1. ZnGa₁₂As₂Se₁₃ [Cm]: r2SCAN, static, by perturbation theory d_powder(ω = 0) 33.79 pm/V, max. static d_eff (all polarizations parallel) 57.07 pm/V
2. SbB₃O₆ [C2]: r2SCAN, static, by perturbation theory d_powder(ω = 0) 1.16 pm/V, static SHG coefficient d for parallel polarizations in the optimal direction 1.59 pm/V
3. CsLiZn₂Br₆ [P1]: r2SCAN, static, by perturbation theory d_powder(ω = 0) 1.78 pm/V, static SHG coefficient d for parallel polarizations in the optimal direction 2.86 pm/V
4. BiMgSiF9 [R3c]: r2SCAN, static, by perturbation theory d_powder(ω = 0) 0.69 pm/V, max. static d_eff (all polarizations parallel) 1.04 pm/V